First-principles data

fluorinated wurtzite ZnO(10-10) slab, 11.9 F per nm², surface Zn atom (bonded to 3 F and O, and to Cl of the adsorbate; 1.3 Å below the adsorbate-free surface's top heavy atom) beside reacted AlMe2Cl (split into C2H6Al (on F, O and Zn) and Cl (on Zn)), coverage 0.75 per nm² by HSE06 ΔSCF on r2SCAN+rVV10 geometries (remark: its lab check passed, but had no case like this; the surface is metastable, as it has a lower form; other products may be lower) -> ΔBE(Zn 2p3/2) vs. the substrate peak 0.54 eV